Calculated properties

At the PBEsol level, Cr on the vanadium site (Cr$_{V}$) (site 1 of 2) in cesium sodium vanadium fluoride (Cs$_2$NaVF$_6$) (R-3m, no. 166) (1 of 4 replaced) shows a total magnetic moment per cell of 9 μB and a maximum local spin moment of 2.507 μB.
According to PBEsol, Sn on the P site (Sn$_{P}$) in lanthanum phosphate (LaPO$_4$) (P6$_2$22, no. 180) (1 of 6 replaced) has a total magnetic moment per cell of 0.991 μB and a maximum local spin moment of 0.090 μB.
At the rVV10+U level, Hf on the Ni site (Hf$_{Ni}$) in ilmenite nickel titanate (1 of 8 replaced) (remark: not the ground state) shows a total magnetic moment per cell of 12 μB and a maximum local spin moment of 1.797 μB.
According to r²SCAN+rVV10, Ni on the Cu site (Ni$_{Cu}$) in chalcopyrite CuBS$_2$ (1 of 8 replaced) has a total magnetic moment per cell of 1 μB and a maximum local spin moment of 0.770 μB.
At the PBEsol level, Mg on the Pb site (Mg$_{Pb}$) in pyrite-type lead dioxide (Pa-3, no. 205) (12.5% Mg substitution) shows a total magnetic moment per cell of 2.031 μB and a maximum local spin moment of 0.249 μB.
According to LDA, the neutral Sr vacancy (V$_{Sr}$) in strontium hafnate (SrHfO$_3$) (R-3, no. 148) (30-atom simulation cell) has a total magnetic moment per cell of 2 μB and a maximum local spin moment of 0.172 μB.
According to PBEsol+U, the neutral In vacancy (V$_{In}$) (site 2 of 2) in manganese indium hafnium oxide (MnIn$_2$HfO$_6$) (R3, no. 146) (40-atom simulation cell) has a total magnetic moment per cell of 17 μB and a maximum local spin moment of 4.671 μB.
According to PBEsol, Ni substituting for N in PtN2 (Pa-3) (1 in 16) has a total magnetic moment per cell of 1 μB and a maximum local spin moment of 0.368 μB.
At the r²SCAN+rVV10 level, a neutral native As interstitial (As$_{i}$) in Ba$_4$As$_2$ClI (P2/m, no. 10) (32-atom simulation cell) shows a total magnetic moment per cell of 1 μB and a maximum local spin moment of 0.263 μB.
At the HSE06 level, N on the O site (N$_{O}$) in calcium lanthanum chromium oxide (CaLa$_2$CrO$_6$) (R-3, no. 148) (1 of 18 replaced) shows a total magnetic moment per cell of 5 μB and a maximum local spin moment of 1.782 μB.
At the PBEsol level, a neutral As vacancy in Al4AsSb3 (I-42m) (32-atom cell) (remark: doubtful) shows a total magnetic moment per cell of 0.304 μB and a maximum local spin moment of 0.040 μB.
According to mBEEF, the neutral Ni vacancy (V$_{Ni}$) in lanthanum scandium nickel sulfide (LaScNiS$_3$) (P2$_1$/m, no. 11) (24-atom simulation cell) (remark: doubtful) has a total magnetic moment per cell of 0.329 μB and a maximum local spin moment of 0.148 μB.
According to rVV10, Sb on the vanadium site (Sb$_{V}$) (next to 1 S and 5 Se) in Mo$_2$V$_2$S$_5$Se$_3$ (Pm, no. 6) (1 of 4 replaced) (remark: doubtful) has a total magnetic moment per cell of 0.527 μB.
According to AM05, a neutral native F interstitial (F$_{i}$) in sodium calcium yttrium fluoride (NaCaYF$_6$) (P3, no. 143) (27-atom simulation cell) has a total magnetic moment per cell of 1 μB and a maximum local spin moment of 0.548 μB.
At the r²SCAN+D3(BJ)-ATM level, the neutral Cd vacancy (Vac$_{Cd}$) in a sheet of vanadium cadmium iodide (VCdI$_4$) (36-atom simulation cell) shows a total magnetic moment per cell of 16 μB and a maximum local spin moment of 2.751 μB.
According to r2SCAN, As on the O site (As$_{O}$) (5-fold site) in palmierite-type barium orthovanadate (1 of 16 replaced) has a total magnetic moment per cell of 1 μB and a maximum local spin moment of 0.376 μB.
According to r2SCAN, Co on the Ni site (Co$_{Ni}$) in rubidium nickel oxide (Rb$_3$NiO$_2$) (P4$_2$/mnm, no. 136) (1 of 4 replaced) has a total magnetic moment per cell of 5 μB and a maximum local spin moment of 1.748 μB.
At the optPBE-vdW level, a substitutional Zn impurity at the Ga site in ordered In0.5Ga0.5AlO3 (No. 160) (substitution level 1/4) shows a total magnetic moment per cell of 1 μB and a maximum local spin moment of 0.278 μB.
At the BEEF-vdW level, Zn on the Co site (Zn$_{Co}$) (13-fold site) in Ti$_5$Co$_4$Pd intermetallic (P4/mmm, no. 123) (1 of 16 replaced) (remark: doubtful) shows a total magnetic moment per cell of 11.66 μB.
According to TASK, Ir on the Pb site (Ir$_{Pb}$) in rock-salt lead sulfide (6.25% Ir substitution) (remark: doubtful) has a total magnetic moment per cell of 1.001 μB and a maximum local spin moment of 0.338 μB.
According to PBEsol+SOC, Li on the Ni site (Li$_{Ni}$) in wolframite-type nickel molybdate (P2/c, no. 13) (25% Li substitution) (remark: not the ground state) has a total magnetic moment per cell of 5.005 μB, a maximum local spin moment of 1.234 μB and a largest magnitude of the atomic orbital moment μ$_L$ of 0.116 μB.
According to rVV10, Al substituting for S (site 2 of 3) in TiS3 (P21/m) (1 in 24) (remark: doubtful: the moment doesn't fit the electron count, so bands are partly filled on this k-mesh) has a total magnetic moment per cell of 0.803 μB and a maximum local spin moment of 0.181 μB.
According to r²SCAN-L, N on the O site (N$_{O}$) (2-fold site) in BaO$_8$Cl$_2$ (Fddd, no. 70) (1 of 32 replaced) has a total magnetic moment per cell of 1 μB and a maximum local spin moment of 0.529 μB.
At the OFR2 level, I on the Te site (I$_{Te}$) (site 1 of 2) in CdZn$_7$S$_6$Te$_2$ (P3m1, no. 156) (25% I substitution) (remark: doubtful: the moment doesn't fit the electron count, so bands are partly filled on this k-mesh) shows a total magnetic moment per cell of 0.778 μB and a maximum local spin moment of 0.198 μB.
According to HSE06, Ti substituting for Ir in NaBaIrH6 (F-43m) (1 in 4) has a total magnetic moment per cell of 1 μB and a maximum local spin moment of 0.550 μB.
According to mBEEF, the neutral Ga vacancy (V$_{Ga}$) (site 1 of 2) in Ga$_2$AlBP$_4$ (P3m1, no. 156) (32-atom simulation cell) (remark: doubtful: the moment doesn't fit the electron count, so bands are partly filled on this k-mesh) has a total magnetic moment per cell of 1.186 μB and a maximum local spin moment of 0.374 μB.
According to PBEsol, the neutral Cl vacancy (V$_{Cl}$) in cesium thorium chloride (Cs$_2$ThCl$_6$) (P-3m1, no. 164) (27-atom simulation cell) has a total magnetic moment per cell of 1 μB and a maximum local spin moment of 0.250 μB.
At the optPBE-vdW level, the neutral S vacancy (V$_{S}$) in CsFeS$_2$O$_8$ (P-3, no. 147) (36-atom simulation cell) (remark: not the ground state) shows a total magnetic moment per cell of 13 μB and a maximum local spin moment of 3.998 μB.
At the HSE06 level, B on the Al site (B$_{Al}$) in copper aluminate (CuAl$_2$O$_4$) (Fd-3m, no. 227) (1 of 16 replaced) shows a total magnetic moment per cell of 8 μB and a maximum local spin moment of 0.798 μB.
According to LDA, Na substituting for Mg in bridgmanite (MgSiO3) (Pnma) (1 in 8) (remark: doubtful: the moment doesn't fit the electron count, so bands are partly filled on this k-mesh) has a total magnetic moment per cell of 0.666 μB and a maximum local spin moment of 0.054 μB.
According to r²SCAN+rVV10, N on the O site (N$_{O}$) (site 3 of 4) in mullite-type Bi$_2$Fe$_4$O$_9$ (1 of 18 replaced) (remark: not the ground state) has a total magnetic moment per cell of 37 μB and a maximum local spin moment of 4.072 μB.
According to PBEsol, P on the Se site (P$_{Se}$) (next to 4 Zn) in MgZnSSe (Cm, no. 8) (11.1% P substitution) (remark: doubtful) has a total magnetic moment per cell of 0.000 μB and a maximum local spin moment of 0.000 μB.